Within hybrid DFT (HSE06), a vacancy–Al defect pair (V_O–Al_La) in A-lanthanum(III) oxide (charge -2, spin 1, on the O site with 4 La at a mean 2.39 Å, about C1 symmetry, nucleus: La with 7 O at 2.32 to 2.73 Å, 6.76 Å from the atom with the most spin) (remark: hardly checked against measurements for such a metal; the ground state is unsure; probably depends on the cell's size; the orbital term is left out, and may be large; the isotropic part lacks core polarization) is found to have a principal ¹³⁹La hyperfine value (smallest in size) of 15.4 MHz, a principal ¹³⁹La hyperfine value (middle in size) of 16.2 MHz and a principal ¹³⁹La hyperfine value (largest in size) of 16.4 MHz.

Within hybrid DFT (HSE06), a vacancy–La defect pair (V_O–La_Hf) in hafnium zirconate (Pc) (polar orthorhombic phase, Hf and Zr in alternate (001) planes, charge -2, spin 1/2, on the O site with 2 Hf and 1 Zr at a mean 2.11 Å, about C1 symmetry, nucleus: La with 7 O at 2.33 to 2.89 Å, part of the defect, 3.53 Å from the atom with the most spin) (remark: hardly checked against measurements for such a metal; the isotropic part lacks core polarization) is found to have a principal ¹³⁹La hyperfine value (smallest in size) of -12.5 MHz, a principal ¹³⁹La hyperfine value (middle in size) of -27.9 MHz and a principal ¹³⁹La hyperfine value (largest in size) of -39.5 MHz.